| Crystal | Space group | Theory | Result |
|---|---|---|---|
| PtAg2Cu4 | R3m | DFT (PBEsol) | elastic stiffness c33 242.5 GPa; elastic stiffness c44 40.76 GPa; Poisson's ratio (Hill) 0.361; aggregate compressional wave velocity V$_P$ 4.442 km/s; S-wave velocity of the polycrystalline material 2.074 km/s; θ$_D$ from the mean sound velocity 291.5 K |
| lead mercury selenide (PbHg$_3$Se$_4$) | #121 | DFT (PBEsol) | elastic stiffness c33 52.65 GPa; elastic stiffness c44 2.93 GPa; highest phonon frequency at q = 0 for the cell used in the calculation 163.1 cm⁻¹; Poisson's ratio (Hill) 0.451; aggregate compressional wave velocity V$_P$ 2.639 km/s; S-wave velocity of the polycrystalline material 0.788 km/s |
| titanium molybdenum gallium carbide (TiMo$_3$Ga$_2$C$_2$) | #156 | DFT (PBEsol) | elastic stiffness c33 311.6 GPa; elastic stiffness c44 144.2 GPa; Poisson's ratio (Hill) 0.254; aggregate compressional wave velocity V$_P$ 6.631 km/s; S-wave velocity of the polycrystalline material 3.808 km/s; θ$_D$ from the mean sound velocity 535.5 K |
| MgYGe | I4/mmm | AM05 | elastic stiffness c33 159.6 GPa; elastic stiffness c44 45.58 GPa; Poisson's ratio (Hill) 0.194; aggregate compressional wave velocity V$_P$ 5.494 km/s; S-wave velocity of the polycrystalline material 3.384 km/s; θ$_D$ from the mean sound velocity 397.3 K |
| CsClF$_6$ | #148 | DFT (PBEsol) | elastic stiffness c33 29.22 GPa; elastic stiffness c44 2.98 GPa; Poisson's ratio (Hill) 0.290; aggregate compressional wave velocity V$_P$ 2.256 km/s; S-wave velocity of the polycrystalline material 1.227 km/s; θ$_D$ from the mean sound velocity 156.4 K |
| Fr$_3$OI | #194 | DFT (PBEsol) | elastic stiffness c33 29.17 GPa; elastic stiffness c44 3.09 GPa; Poisson's ratio (Hill) 0.281; aggregate compressional wave velocity V$_P$ 1.688 km/s; S-wave velocity of the polycrystalline material 0.931 km/s; θ$_D$ from the mean sound velocity 89.49 K |
| BaCoGa6 | P4/mmm | HISS | elastic stiffness c33 135.6 GPa; elastic stiffness c44 38.45 GPa; Poisson's ratio (Hill) 0.263 |
| Ni-In-Sn compound Ni$_4$InSn$_6$ | #121 | DFT (PBEsol) | elastic stiffness c33 147.1 GPa; elastic stiffness c44 35.11 GPa; Poisson's ratio (Hill) 0.355; aggregate compressional wave velocity V$_P$ 4.009 km/s; S-wave velocity of the polycrystalline material 1.899 km/s; θ$_D$ from the mean sound velocity 237.8 K |